{"compound": "Cu3Ga9InLa6Zn11", "space_group": "P2", "method": "PBEsol", "remark": "doubtful: the average over energy may be far from the value at the Fermi level itself, and can even change the other way", "density of states within about 0.4 eV of the Fermi energy [states/eV per atom]": 0.428}
{"compound": "CV2", "space_group": "P-3m1", "method": "revTPSS", "remark": "doubtful: the average over energy may be far from the value at the Fermi level itself, and can even change the other way", "density of states within about 0.4 eV of the Fermi energy [states/eV per atom]": 0.579}